When rhombohedral C5Si9 (R3m) is calculated with MACE-MPA-0 (machine-learned potential), the volume is 12.4 Å³/atom.
We ran PET-OMAD-S (machine-learned potential) on trigonal Sc2AlN3 (P-3m1) and found that its volume is 12.1 Å³/atom.
We ran PBE+U on monoclinic MgCo7O8 (Cm) and found that its volume is 12.2 Å³/atom.
We ran PBE+U on BaFe2N2O8 (P1) and found that its volume is 11.5 Å³/atom.